Simulation summary

## WS2, neutral missing S atom in a sheet, 36-atom cell
PBEsol results
separation of the outermost nuclei along the surface normal: 3.251 Å
average outward displacement of the defect's nearest neighbors: -0.021 Å
largest displacement of a host atom: 0.091 Å

## Ga2SeS, neutral S vacancy in a sheet, 36-atom cell
PBE results
separation of the outermost nuclei along the surface normal: 4.943 Å
average outward displacement of the defect's nearest neighbors: -0.190 Å
largest displacement of a host atom: 0.222 Å

## TaS2, neutral missing S atom in a sheet, 36-atom cell
LDA results
separation of the outermost nuclei along the surface normal: 3.347 Å
average outward displacement of the defect's nearest neighbors: 0.422 Å
largest displacement of a host atom: 0.439 Å

## WSeTe, neutral W-on-Se antisite in a sheet, 36-atom cell
r²SCAN results
separation of the outermost nuclei along the surface normal: 3.541 Å
average outward displacement of the defect's nearest neighbors: 0.102 Å
largest displacement of a host atom: 0.129 Å